La2Pd6B (space group R-3m) was studied in r2SCAN meta-GGA, where its bulk elastic modulus equals 124 GPa.
Within r2SCAN meta-GGA, W3RhB3 (space group Cmcm) is found to have a C_abs/V of a small sphere in water (400–700 nm) of 12 μm²/μm³ and a C_abs/V of a small sphere in water (700–1350 nm) of 3.6 μm²/μm³.
Within r2SCAN+U, CaFe3F9 (space group P21/m) is found to have a nearest-neighbour bond length d(Fe–F) of 1.90 angstrom and a nearest-neighbour bond length d(Ca–F) of 2.29 angstrom.
Sr2CaAsN (space group P4/mmm) was studied in r2SCAN+rVV10, where its electron density-of-states effective mass equals 0.22 m₀, its Nc at 300 K equals 2.7e+18 per cm³, its energy of the next conduction band above the lowest one equals 0.27 eV, its valence-band hole effective mass equals 0.43 m₀, its hole DOS effective mass equals 0.65 m₀ and its VB effective density of states at 300 K equals 1.3e+19 per cm³.
ScTiPt2Cu2Al2 (space group P-4m2) was studied in r2SCAN meta-GGA, where its partial DOS of Sc 3d states at EF per eV and Sc atom equals 0.72, its partial DOS of Ti 3d states at EF per eV and Ti atom equals 1.22, its partial DOS of Pt 5d states at EF per eV and Pt atom equals 0.22, its partial DOS of Cu 3d states at EF per eV and Cu atom equals 0.19 and its partial DOS of Al 3p states at EF per eV and Al atom equals 0.36.
Within r2SCAN+rVV10, Sb-121 Moessbauer spectrometry of Ca5Sb3O (space group I4/mcm) is found to have an average isomer shift relative to InSb of 1.12 mm/s.
PbThCl14 (space group P1) was studied in r2SCAN+rVV10, where its Pb-site Vzz equals -26.0 ×10²¹ V/m², its Pb quadrupolar asymmetry parameter ηQ equals 0.81, its Th-site Vzz equals -34.6 ×10²¹ V/m², its Th quadrupolar asymmetry parameter ηQ equals 0.85, its magnitude of CQ(Th) equals 2599 MHz and its highest Th NQR frequency equals 705 MHz.
Within r2SCAN meta-GGA, MgPdPt3 (space group P21/m) is found to have a real relative permittivity (n² − k²) at 633 nm of -8.3 and a dielectric loss factor ε″ at 633 nm wavelength of 32.